- lone Sn atom on a free-standing graphene membrane with a divacancy, 4 of its perimeter carbon atoms being replaced by O, as adsorbed, periodic sheet model with 70 atoms: r2SCAN+rVV10 work function on the side with the atom 4.04 eV
- IrAl (Pm-3m), free-standing 1.84 nm diameter [110] nanowire, 84 atoms per repeat, as Al42Ir42: r2SCAN (remark: this method missed its lab check on elements' work functions) work function 4.44 eV
- pseudomorphic Mg on monolayer WSe2, 1 monolayer: r2SCAN+rVV10 work function 3.16 eV, shortest distance between the first layer and substrate Se atoms 2.83 angstrom, top-layer spin magnetic moment per atom (Hirshfeld, absolute value) 0.00 Bohr magnetons
- pseudomorphic Ni overlayer on Cu(100), θ = 3 ML: r2SCAN+rVV10 work function 4.97 eV, shortest distance between the first layer and substrate Cu atoms 2.48 angstrom, QTAIM (Bader) charge per atom of the first layer -0.03 e, top-layer spin magnetic moment per atom (Hirshfeld, absolute value) 0.78 Bohr magnetons, surface-layer d-band centre with respect to the Fermi level -1.57 eV